| Compound | Case | Functional | Remark | Result |
|---|---|---|---|---|
| In on W's site in amorphous WN | mean over sites | PBEsol on r2SCAN geometries | not checked against measurements; a learned potential made the glass; only 2 sites gave a value; sites were chosen for an easy hop of the host's atom | migration barrier into a neighboring W vacancy 0.18 eV |
| amorphous W4N with one W atom replaced by Rh | averaged over sites | DFT (r2SCAN) | not checked against measurements; a learned potential made the glass; other atoms move most in some hops; sites were chosen for an easy hop of the host's atom | migration barrier into a neighboring W vacancy 0.62 eV |
| amorphous W2N with one W atom replaced by Zr | averaged over sites | RPBE on r2SCAN geometries | not checked against measurements; a learned potential made the glass; some hops end in hardly any well; some hops don't start from their lowest state; sites were chosen for an easy hop of the host's atom | migration barrier into a neighboring W vacancy 0.70 eV |
| amorphous W2N with one W atom replaced by Pd | averaged over sites | PBEsol on r2SCAN geometries | not checked against measurements; a learned potential made the glass; some hops end in hardly any well; sites were chosen for an easy hop of the host's atom | migration barrier into a neighboring W vacancy 0.98 eV; vacancy-hop activation energy relative to W self-diffusion (migration barrier difference minus binding energy) -0.60 eV |